First-principles data

formula  system  method  remark  shortest bond length O-Ta [Å]  longest bond length O-Ta [Å]  bond length O-Si (to the adsorbate) [Å]
amorphous Ta2O5 with a surface OH density of 4.7 nm⁻²  surface O atom (bonded to 2 Ta, and to Si of the adsorbate; 1.8 Å below the adsorbate-free surface's top heavy atom) beside reacted SiMe3Cl (split into C3H9Si (on O) and Cl (with no bond to the surface)), coverage = 0.79/nm2  r2SCAN+rVV10  one small patch, and a learned potential made the glass; the surface is metastable, as it has a lower form; other products may be lower  2.07  2.18  1.70